formula, symmetry, theory, remark, heat of formation [eV per atom]
HfTi2VO8, Pmmm, GGA-PBEsol, -, -3.0
κ-Hf9Mo4Ni, -, GGA-PBE, -, -0.2
WTaGe2Si2, "P4/mmm, No. 123", GGA-PBE, doubtful: it includes the strain energy of another functional's geometry, -0.2
NaPb2O6I, "Fm-3m, No. 225", optB88-vdW, doubtful: it includes the strain energy of another functional's geometry, -1.0
L10 iron palladium, -, GGA-PBEsol, -, 0.0
RbH8InN4, P4/n, GGA-PBE, doubtful: it includes the strain energy of another functional's geometry, -0.4
MgSn5O6, "Cm, No. 8", r2SCAN+D3(BJ), -, -1.6
Mg2MoN2Br, P-6m2, DFT-LDA, -, -0.7